Within PW91, AgH2Li [R-3m, #166] is found to have a hole conductivity effective mass (directional harmonic mean) of 0.144 mₑ.